Ba$_{4}$Cd$_{2}$As$_{3}$P in Cm, #8 by MS-B86bl (remark: doubtful: it includes the strain energy of another functional's geometry) → enthalpy of mixing ΔH$_{mix}$ from the Ibam end members Ba$_{2}$CdAs$_{2}$ and Ba$_{2}$CdP$_{2}$ 1.338 meV/atom